Crystal; Symmetry; Theory; Heat of formation [eV atom⁻¹]
potassium chlorite (KClO2); Cmcm, no. 63; r2SCAN meta-GGA; -0.8
CsCu3Zn2V2O10Cl; C2, no. 5; r2SCAN+U; -1.7
Cs2WOCl5; I4mm, no. 107; r2SCAN+U+rVV10; -1.9
MoIr2; Cmcm, no. 63; r2SCAN meta-GGA; -0.3
K2NaFeCl6; Fm-3m, no. 225; r2SCAN+U+rVV10; -1.8
HoP5; P21/m; r2SCAN meta-GGA; -0.7
K2HF; R-3m, no. 166; r2SCAN meta-GGA; -1.6
K2PdF8; C2/m; r2SCAN meta-GGA; -1.8
U2AuSb4; P-4m2, no. 115; r2SCAN+rVV10; -0.5
Y2HgI6; P-31m, no. 162; r2SCAN+rVV10; -1.4
K2Tl3AgBr6; C2/m, no. 12; r2SCAN+rVV10; -1.2
Pd3Ga; I4/mcm; r2SCAN meta-GGA; -0.5
K3ClF6; P21/c; r2SCAN meta-GGA; -2.1
Pa4TcTe2Se; P2/m, no. 10; r2SCAN+rVV10; -0.8
ZrFeCoAl; F-43m, no. 216; r2SCAN meta-GGA; -0.3
Mg3Au4Ga2; C2/m; r2SCAN meta-GGA; -0.4